Calculated properties

orthorhombic Sc2Ga3 (Fdd2) by r²SCAN => mean Bader charge (Sc) 1.45 e, mean Bader charge (Ga) -0.97 e